compound & case & theory & remark & result \\
\hline
AlN(10-10), with one NH2 on each top Al and one H on each top N, after adsorbing 4.3 HF per nm² & 0.93 nm² supercell & r²SCAN+rVV10 & - & mean Bader charge before the modification (surface Al bonded to 1 F of the added atoms) 2.51 e; mean Bader charge after the modification (surface Al bonded to 1 F of the added atoms) 2.53 e; mean length of the intact back bonds to N before the modification (surface Al bonded to 1 F of the added atoms) 1.898 Å; mean length of the intact back bonds to N after the modification (surface Al bonded to 1 F of the added atoms) 1.905 Å \\
slab of Si0.5Ge0.5(100)-(2×1) with each dimer atom's dangling bond saturated by one H and a further 13.1 O atoms adsorbed per nm² & 1.23 nm² supercell & r²SCAN+rVV10 & a rebuilt layer, which a real surface needn't reach; one random arrangement of the alloy & mean Bader charge before the modification (surface Ge bonded to 1 O of the added atoms) 0.14 e; mean Bader charge after the modification (surface Ge bonded to 1 O of the added atoms) 0.72 e; mean length of the intact back bonds to Ge, Si before the modification (surface Ge bonded to 1 O of the added atoms) 2.429 Å; mean length of the intact back bonds to Ge, Si after the modification (surface Ge bonded to 1 O of the added atoms) 2.420 Å \\